PBEsol gives a (001) film of MgCuAl2 (about 11 Å thick) a length of lattice vector a of 3.983 Å, a cell length b of 9.230 Å, a mean NN distance of 2.522 Å and a thickness t measured between outermost atomic centres of 9.737 Å.
PBEsol predicts that a (100)-oriented monoclinic Ti₆CN₅ surface (C2/m, no. 12) (4.5 Å film) has a density of states within about 0.2 eV of the Fermi energy of 0.392 states/eV per atom.
In the lab, CrAs (zincblende, F-43m) shows a saturation moment per atom of 1.5 μB (film, 300 K, epitaxial on GaAs(001), field in plane, SQUID magnetometry). PBE gives orthorhombic chromium arsenide (Pnma, no. 62) a total magnetic moment per atom of 1.21 μB/atom.
LDA predicts that the (11-20) surface of CsICl2 (R-3m) (6.0 Å film) has a mean NN distance of 2.757 Å, a separation of the film's two opposite outermost atomic planes of 3.384 Å and a smallest interatomic separation of 2.541 Å.
rSCAN gives a (010)-oriented monoclinic CsGeBr₂Cl surface (Cm, no. 8) (16.0 Å film) a calculated lowest direct bandgap of 2.611 eV.
PBE predicts that rhombohedral YGa₃O₆ (R3, no. 146) has a bulk modulus B of 160 GPa.
PBE+D3(BJ) predicts that a (11-20)-oriented trigonal AlB₂P₂Sb surface (P3m1, no. 156) (7.2 Å film) has a valence band maximum below the vacuum level of 4.89 eV.
HSE06 predicts that a nanosheet of rhombohedral indium sulfide (R-3m, no. 166) (1 layer) has a valence band maximum below the vacuum level of 7.49 eV.
PBE predicts that a neutral O vacancy (next to 2 Ru and 1 Ti) in tetragonal TiRuO₄ (P-42₁m, no. 113) (24-atom cell) has an average nearest-neighbor outward relaxation at the defect site of 0.209 Å and a maximum host-atom displacement of 0.303 Å.
LDA gives C54 titanium digermanide (Fddd, no. 70) (remark: doubtful: it includes the strain energy of another functional's geometry) an E_f of -0.52 eV atom⁻¹.
optB88-vdW gives WHfMo2S5Se3 (Pm) a calculated electronic band gap of 0.00 eV.
PBE gives the (11-20) face of yuanjiangite (AuSn) (8.6 Å film) a density of states within about 0.4 eV of the Fermi energy of 0.461 states/eV per atom.
PBE predicts that a neutral Ta vacancy in trigonal TaWSi₂C₄ (P3m1, no. 156) (32-atom cell) has a density of states within about 0.4 eV of the Fermi energy of 0.305 states/eV per atom.
PBE predicts that a (11-20)-oriented hexagonal TiCu surface (P-6m2, no. 187) (6.8 Å film) has a mean NN distance of 2.601 Å, a separation of the film's two opposite outermost atomic planes of 5.396 Å and a smallest interatomic separation of 2.560 Å.
PBE gives a neutral Si vacancy (next to 1 Si and 3 Sn) in SiSn (R3m) (32-atom cell) an average nearest-neighbor outward relaxation at the defect site of -0.320 Å and a maximum host-atom displacement of 0.332 Å.
SevenNet-0 (machine-learned potential) gives In substituting for Ge (site 5 of 7) in trigonal Ge₇C (P3m1, no. 156) (1 in 28) a substitutional energy of 0.59 eV.
PBEsol gives a neutral Sc vacancy in trigonal Cu₂InScO₄ (P-3m1, no. 164) (32-atom cell) a calculated energy of the lowest unoccupied state relative to the highest occupied state of 0.000 eV.
BLYP predicts that YCoGa5 (P4/mmm) has a density of states within about 0.4 eV of the Fermi energy of 0.363 states/eV per atom.
SevenNet-0 (machine-learned potential) gives a neutral Al vacancy (site 1 of 2) in tetragonal Al₃In (I4/mmm, no. 139) (36-atom cell, In-rich) a formation enthalpy of -0.06 eV.
LDA predicts that NiCo2Ge2 (P3m1) has a volume of 12.2 Å^3/atom.
LDA gives Ga substituting for Si in Ge3Si3N8 (R3) (1 in 6) a net spin magnetization integrated over the cell of 0.999 μB and a largest local spin magnetic moment μ_spin of 0.051 μB.
LAK gives monoclinic Na₆BiSbO₈ (P2, no. 3) (remark: doubtful) a harmonic mean of the directional hole effective masses of 4.766 m0.
BLYP gives orthorhombic TiNiGeSi (Pmn2₁, no. 31) a density of states within about 0.2 eV of the Fermi energy of 0.335 states/eV per atom.
rVV10 predicts that a nanosheet of orthorhombic CoCrS₂Br₂ (Pmm2, no. 25) (2 layers) has a mean NN distance of 2.380 Å, a thickness t measured between outermost atomic centres of 13.49 Å and an avg. interlayer spacing of 7.903 Å.
SevenNet-0 (machine-learned potential) gives rhombohedral Li₂TaNbO₆ (R3, no. 146) a volume of 11.0 Å^3/atom.
HSE06@PBE predicts that a (11-20)-oriented trigonal In₃AlP₄ surface (P3m1, no. 156) (4.1 Å film) has a valence band maximum below the vacuum level of 6.14 eV.
PBEsol predicts that a (11-20)-oriented trigonal YAlInN₃ surface (P3m1, no. 156) (6.5 Å film) has a valence band maximum below the vacuum level of 3.94 eV.
PBEsol predicts that a neutral Zn vacancy in MgZnO2 (P3m1) (under +1.5% of biaxial strain in the (0001) plane, 36-atom cell) has a net spin magnetization integrated over the cell of 2 μB and a largest local spin magnetic moment μ_spin of 0.282 μB.
revPBE gives a (11-20)-oriented trigonal CaInAl₂As surface (P3m1, no. 156) (8.8 Å film) (remark: doubtful: it includes the strain energy of another functional's geometry) a surface energy σ of 0.37 J/m^2.
PBE predicts that a (11-20)-oriented trigonal TiWN surface (P3m1, no. 156) (4.5 Å film) has a workfunction of 3.37 eV.
PBEsol gives antiperovskite Sm₃InN a calculated electronic band gap of 0.00 eV.
HSE06 predicts that a (100)-oriented monoclinic Te₅Se surface (C2, no. 5) (5.9 Å film) has an E_vac − E_CBM of 4.93 eV.